Calculated properties

Within ωB97M-V/SMD//B3LYP-D4, the reaction H2O2 + [SiH2(OH)(BH3)]⁻ → H2O + [SiH2(OH)(OBH3)]⁻ in aqueous solution (undissociated molecules at 1 mol/L in pure water, no explicit solvent) (remark: checked against only a few measurements) is found to have a Gibbs energy of reaction at 25 °C of -477.3 kJ/mol and an electronic energy of reaction of -498.0 kJ/mol. Within r²SCAN+rVV10 on rescaled rev-vdW-DF2 geometries, substitutional W at the Mo site 4.6 Å below the Mo/Si-terminated (110) surface of tetragonal MoSi2 (remark: the same calculation in rev-vdW-DF2 missed its lab check on pure metals) is found to have a substitution energy (W taken from solid W, Mo returned to solid Mo) of 0.46 eV. Within r²SCAN-D4//ωB97X-D3(BJ), the gas-phase dissociative electron attachment e⁻ + InMe2(iPr) → InMe(iPr)⁻ + CH3 (remark: not checked against measurements) is found to have a thermochemical threshold energy at 0 K of 1.16 eV. the reaction Ni(acac)2* + H* → Ni(acac)* + Hacac* on Al/Ni-terminated NiAl(110) (Hacac: acetylacetone (enol), acac: acetylacetonate) was studied in harmonic transition-state theory on optB88-vdW//rev-vdW-DF2 (remark: the same calculation in rev-vdW-DF2 missed its lab check on barriers; only an estimate, as no saddle converged), where its log10 of the forward rate constant in s⁻¹ (200 °C, per site at unit coverages) equals 2.4, its log10 of the forward rate constant in s⁻¹ (300 °C, per site at unit coverages) equals 4.1, its log10 of the forward rate constant in s⁻¹ (400 °C, per site at unit coverages) equals 5.4 and its log10 of the backward rate constant in s⁻¹ (300 °C, per site at unit coverages) equals 9.7. the reaction Co(Me-amd)2* → Co(CH3NC(CH2)NCH3)(Me-amd)* + H* on Si-terminated CoSi2(111) (Me-amd: N,N'-dimethylacetamidinate) was studied in r²SCAN+rVV10//rev-vdW-DF2 (remark: this method puts whole depositions too far uphill; may be bound too weakly, as this method favours another spin), where its reaction energy (each species adsorbed separately) equals -0.48 eV. Within HSE06 on r²SCAN+rVV10 geometries, a vacuum-separated HfO2 (100) slab containing 6 cation planes and constructed from the non-centrosymmetric orthorhombic structure (space group Pca2_1) (polar axis c, with 1 HCl taken up on each face per 25 Å² cell) (remark: not checked against measurements) is found to have a surface energy (mean of both faces, relative to the crystal and free HCl at 0 K) of 0.66 J/m², an energy relative to the bulk monoclinic (P21/c) phase and free HCl at 0 K of 246.8 meV per cation, an energy of the crystal that it was cut from relative to the bulk monoclinic (P21/c) phase of 72.4 meV per cation and an energy change from the bare film (per HCl taken up, negative if favorable) of -1.358 eV. Within r²SCAN+rVV10//rev-vdW-DF2, CNH2 on Mo(111) (remark: the same calculation in rev-vdW-DF2 missed its lab check) is found to have a formation energy (against CH4(g), NH3(g) and H2(g)) of 0.65 eV. Within r²SCAN+rVV10 with HSE06 band edges, F on Se's site in GeAsSe (Pnna) (remark: this method missed its lab check) is found to have a highest stable charge of 1 e and a lowest stable charge of -1 e.